Compound & Space group & Case & Method & Remark & Result \\
\hline
KSe$_3$ & C2 & - & DFT (PBEsol) & - & cell volume per atom 32 Å³ per atom \\
BaIrPtO6 & P312 & - & r2SCAN+SOC & - & maximum local spin moment 1.174 Bohr magnetons; maximum absolute m$_{orb}$ over all atomic sites 0.034 Bohr magnetons \\
γ-nitrogen (N) & - & - & vdW-DF & - & energy per atom referenced to the P63/mmc structure -8.86 meV/atom \\
Ti$_3$CrB$_4$ & R$\bar{3}$m & at the lattice parameters of Ti$_3$CrC$_4$ & DFT (PBEsol) & - & mean NN distance 2.094 Å; mean distance d$_{avg}$ of the 6 nearest atoms from the B site 2.112 Å \\
Ba$_6$NiZn & P$\bar{3}$1c & - & DFT (r2SCAN) & - & DOS within ~0.4 eV of E$_F$ 1.129 states/eV per atom; Hill-averaged shear modulus G$_H$ 5.69 GPa; E$_{VRH}$ 14.48 GPa; elastic modulus C$_{11}$ 18.58 GPa; elastic modulus C$_{12}$ 6.77 GPa; elastic modulus C$_{13}$ 5.59 GPa \\
TiZnAl & P6$_3$/mmc & +2% uniaxial deformation along [1$\bar{1}$00] & BLYP & doubtful & DOS within ~0.2 eV of E$_F$ 0.523 states/eV per atom \\
BaSrLaTaO$_6$ & Cm & +3% uniaxial deformation along [001] & hybrid DFT (HSE06) & doubtful & harmonic average of the effective mass of holes over crystal directions 2.737 m₀ \\
YLu$_3$Cu$_4$C$_4$ & Pmm2 & - & GAM & doubtful: it includes the strain energy of another functional's geometry & ΔE relative to the I$\bar{4}$2m configuration 0.065 meV/atom \\